First-principles data

Q: What does PET-OMAD-S (machine-learned potential) give for ordered SnS0.5Se0.5 in R-3m (R-3m order with 50% unlike pairs)?
A: The relative energy vs. the R-3m ordering with 12% heteroatomic pairs is 0.266 meV atom⁻¹.